δ-Al₃Ni₂, (0001) surface plane, 14.7 Å thin film; WC; theoretical band gap: 0.00 eV
Ge3SSeTe (P3m1); DFT (PBEsol) (remark: doubtful: the gap is so narrow that the bands may be crossed or inverted); theoretical band gap: 0.02 eV
InGa₅N₆ (No. 157); HSE06@PBE; theoretical band gap: 2.60 eV
InAl₂P₃ (No. 156), free-standing 2D crystal, number of layers: 1; rVV10; theoretical band gap: 0.00 eV
Sn₃S₂Se₄ (No. 146), free-standing 2D crystal, 2L; r2SCAN+rVV10; theoretical band gap: 1.17 eV
GaBAsSb (No. 160); HSE06@PBE; theoretical band gap: 1.18 eV
Cd₆SeS₂Te₃ (No. 157); DFT (PBE) (remark: doubtful: the gap is so narrow that the bands may be crossed or inverted); theoretical band gap: 0.06 eV
SiGe (No. 156), (112̄0) surface plane, H-passivated thin film, t = 3.9 Å; HSE06 hybrid DFT; theoretical band gap: 2.88 eV; vs experiment: Si0.5Ge0.5 (alloy, amorphous): optical gap = 1.45 eV (film, hydrogenated a-Si,Ge:H, about 50 at.% Ge, glow discharge, Tauc plot)
LuScY₂O₆ (No. 8); DFT (PBEsol); theoretical band gap: 3.90 eV
In₃GaTe₂Se₂ (No. 8); HSE06 hybrid DFT; theoretical band gap: 0.63 eV
half-Heusler LiZnAs (No. 216); r2SCAN meta-GGA; theoretical band gap: 1.22 eV; vs experiment: band gap = 1.5 eV (direct)
BaCdPF (No. 129), (100) surface plane, 10.9 Å thin film; HSE06 hybrid DFT; theoretical band gap: 1.66 eV